| Formula | System | Theory | Remark | Transition level above valence band of orthorhombic HfO2 (+1/-1) [eV] |
|---|---|---|---|---|
| an O vacancy with added Cl near the interface of orthorhombic HfO2(100) on amorphous SiO2 | 0.3 Å into the orthorhombic HfO2 from interface 1 | r²SCAN | one site in one model; includes a wider rearrangement of the stack; the same calculation in HSE06 missed its lab check | 3.53 |